Formula; Space group; System; Method; Result
monoclinic PtSn3S6Se2; C2; -; GGA-PBEsol; cell volume per atom 23.2 A^3/atom
BeCu2GeS4; I-4; -1.5% biaxial strain in the (001) plane, other dimensions held; r²SCAN; "absorption edge at α = 10 μm⁻¹ 2.110 eV; reflectivity at 589 nm 32.62 %; refractive index at 589 nm 3.602; optical extinction coefficient at a wavelength of 589 nm 0.450; refractive index at 193 nm 2.284; optical extinction coefficient at a wavelength of 193 nm 1.480"